Computed values

## ordered Mo0.75W0.25S2 (Imm2)
r²SCAN+D3(BJ) results
longest distance from S to its first shell of neighbours: 2.408 Å

## S4SnTi (Cm), -2% biaxial strain in the (100) plane
r²SCAN+D3(BJ) results
longest distance from S to its first shell of neighbours: 2.586 Å
strain normal to the (100) plane: 1.253 %